Computed values

DFT (r2SCAN) predicts that the Zr₆PdSe₂(101̄0) surface (P6̄2m, #189) (6.4 Å thick film) has a mean nearest-neighbour distance of 2.768 Å, a vertical distance between the film's topmost and bottommost nuclei of 4.793 Å and a separation of the closest pair of atoms of 2.682 Å. DFT (r2SCAN) gives the Mg₄RhPd₂Au(112̄0) surface (R3̄m, #166) (11.1 Å thick film) a mean nearest-neighbour distance of 2.667 Å, a vertical distance between the film's topmost and bottommost nuclei of 9.294 Å and a separation of the closest pair of atoms of 2.594 Å.